compound & symmetry & functional & remark & result \\
\hline
Fe2Pd3Pt2Ni & No. 38 & PET-OMat-S (machine-learned potential) & without LO-TO splitting & highest optical phonon frequency at Γ 252 cm⁻¹ \\
Mg3Y4Sn & No. 166 & PBEsol & - & V/N 25.9 Å³ per atom \\
Al2W3 & No. 166 & PBEsol & - & calculated E_gap 0.00 eV \\
Ga5AlSb3As3 & No. 156 & r2SCAN & - & arithmetic mean of the Voigt and Reuss shear moduli 36.78 GPa; modulus of elasticity (Hill average) 91.69 GPa; single-crystal elastic constant C11 113.5 GPa; single-crystal elastic constant C12 37.38 GPa; single-crystal elastic constant C13 28.62 GPa; single-crystal elastic constant C33 125.7 GPa \\